Calculated properties

CH3CH(CH3)OH adsorbed on Mo(110) already carrying 1.7 C6H6 adsorbates per square nanometre, slab area 1.75 × 10⁻¹⁴ cm² per cell
functional: optB88-vdW//rev-vdW-DF2
remark: the same calculation in rev-vdW-DF2 missed its lab check on clean surfaces; the clean surface's cell may differ in width
change in E_ads with respect to the pristine surface (positive = less strongly bound): 0.16 eV

Co(acac)3 adsorbed on Si-terminated CoSi2(111) precovered with 4.0 I per nm², 1.49 nm² cell, acac: acetylacetonate
functional: RPBE//rev-vdW-DF2
remark: the same calculation in rev-vdW-DF2 missed its lab check on clean surfaces; it binds differently on the clean surface
change in E_ads with respect to the pristine surface (positive = less strongly bound): -1.05 eV

NO on ruthenium(0001) with a chd precoverage of 1.9 per nm², 1.59 nm² cell, chd: 1,3-cyclohexadiene
functional: r2SCAN+rVV10//rev-vdW-DF2
remark: the same calculation in rev-vdW-DF2 missed its lab check on clean surfaces; the clean surface's cell may differ in width
change in E_ads with respect to the pristine surface (positive = less strongly bound): -0.20 eV

Ir(MeCp)(chd) adsorbed on Ir(211) precovered with 7.7 NH per nm², 1.82 nm² cell, chd: 1,3-cyclohexadiene
functional: rev-vdW-DF2
remark: this method missed its lab check on clean surfaces; an adsorbate's ring lies on the surface, and has nearly left its metal; an adsorbed state may be short-lived; it binds differently on the clean surface
change in E_ads with respect to the pristine surface (positive = less strongly bound): 3.11 eV

Cu(hfac)(vtms) adsorbed on Al-terminated θ-CuAl2(001) precovered with 5.5 C2H5 per nm², 1.83 nm² cell, hfac: hexafluoroacetylacetonate, vtms: vinyltrimethylsilane, SiC5H12
functional: rev-vdW-DF2
remark: this method missed its lab check on clean surfaces; the surface itself rearranges; it may split as it lands; it binds differently on the clean surface
change in E_ads with respect to the pristine surface (positive = less strongly bound): 2.51 eV

CH3/Rh(211) with 1.7 acac nm⁻² preadsorbed, 1.78 nm² cell, acac: acetylacetonate
functional: r2SCAN+rVV10//rev-vdW-DF2
remark: the same calculation in rev-vdW-DF2 missed its lab check on clean surfaces; the slab's lower magnetic state isn't used; the clean surface's cell may differ in width
change in E_ads with respect to the pristine surface (positive = less strongly bound): 0.01 eV

SiH3CH3 on Si-terminated Mo3Si(110) with 8.9 Cl atoms per nm² preadsorbed, slab area 1.35 × 10⁻¹⁴ cm² per cell
functional: r2SCAN+rVV10//rev-vdW-DF2
remark: the same calculation in rev-vdW-DF2 missed its lab check on clean surfaces; it binds differently on the clean surface
change in E_ads with respect to the pristine surface (positive = less strongly bound): 1.25 eV

SiHCl2 adsorbate on a CoSi(100) slab with Co/Si termination and 1.9 preadsorbed C5H5 per nm², slab area 1.56 × 10⁻¹⁴ cm² per cell
functional: optB88-vdW//rev-vdW-DF2
remark: the same calculation in rev-vdW-DF2 missed its lab check on clean surfaces; the clean surface's cell may differ in width
change in E_ads with respect to the pristine surface (positive = less strongly bound): -0.16 eV